- reaction Si2H6* → SiH3SiH2* + H* on Ru/Si-terminated CsCl-type RuSi(110) with 2.1 trimethylenemethane (tmm) per nm² preadsorbed, 0.97 nm² cell, tmm: trimethylenemethane: rev-vdW-DF2 (remark: this method missed its lab check on clean surfaces' barriers; an adsorbate has partly split; it may split as it lands) forward barrier Ea,fwd, referenced to the adsorbed reactant 0.52 eV
- gas-phase dissociation W(CO)4(thf) → W(CO)3(thf) + CO, thf: tetrahydrofuran: B2GP-PLYP-D3(BJ)//ωB97X-D3(BJ) (remark: not checked against measurements) bond dissociation energy at 0 K 1.94 eV